Calculated properties

formula, symmetry, functional, remark, result
Si₂TaV₂, "P4/mbm, #127", DFT (PBEsol), "doubtful: the average over energy may be far from the value at the Fermi level itself, and can even change the other way", N(E) within ~0.2 eV of EF 0.818 states/eV per atom
Al₂SeTe₃Zn, "P1, #1", PET-MAD-S 1.6+D3(BJ) (machine-learned potential), without LO-TO splitting, highest phonon wavenumber at q = 0 (without LO–TO splitting) 350 cm-1